DFT results

With r2SCAN, we obtain for Hf4IrAg (P4/mmm) a mean atomic volume of 19.6 Å³ per atom.